With r2SCAN+SOC, we obtain for a neutral N interstitial in V5Mo4 (I4/mmm) (27-atom cell) an electronic density of states near the Fermi level (within about 0.4 eV) of 0.764 states/eV per atom.
With r²SCAN, we obtain for the (010) PtGeTe surface (#29) (18.9 Å thick) a mean nearest-neighbour (NN) spacing of 2.550 Å, a film thickness t from the outermost nuclear positions of 17.40 Å and a minimum nearest-neighbour distance of 2.467 Å.
With LDA, we obtain for LaPtGe3 (P2/m) an electronic density of states near the Fermi level (within about 0.4 eV) of 0.351 states/eV per atom.
Calculations on CoCaF₄ (#88) with HSEsol yield a total magnetic moment per atom of 0.5 μ_B/atom.
With MACE-MPA-0 (machine-learned potential), we obtain for RuRb₂I₆ (#225) an E_f of -0.9 eV atom⁻¹.
With PBEsol, we obtain for neutral iron on the hafnium site (next to 12 Fe, 3 Ga and 1 Hf) in GaFe₈Hf₃ (#8) (36 atoms/cell) an average outward movement of the atoms coordinating the defect site of -0.053 Å and a maximum atomic displacement in the host lattice of 0.149 Å.
With HSE06, we obtain for Zn₂Pt₉Hf (#123) an electronic density of states near the Fermi level (within about 0.4 eV) of 0.528 states/eV per atom.
Calculations on Mo₂NbVO₁₀ (#99) with HSE03 yield a maximum site-projected spin moment of 0.718 μ_B.
Calculations on a bismuth-on-mercury substitution in cinnabar-type HgSe (#154) (1 out of 12) with LDA (remark: doubtful: it includes the strain energy of another functional's geometry) yield a substitution energy E_sub of 0.0 eV.
With HSE06, we obtain for Ni₆PtCr (#69) an electronic density of states near the Fermi level (within about 0.4 eV) of 0.412 states/eV per atom, a spin polarization near the Fermi level of -20.60 % and a maximum site-projected spin moment of 3.384 μ_B.
Calculations on the neutral molybdenum vacancy in MoNb₄CN₄ (#156) (vs. pure elements, 40 atoms/cell) with HSE06 (remark: doubtful: it includes the strain energy of another functional's geometry) yield a ΔEf of 6.0 eV.
With PBEsol, we obtain for the neutral gallium vacancy in GaAuMg₂Se₄ (#121) (32 atoms/cell) (remark: doubtful: the moment doesn't fit the electron count, so bands are partly filled on this k-mesh) a total magnetic moment per cell of 1.143 μ_B and a maximum site-projected spin moment of 0.108 μ_B.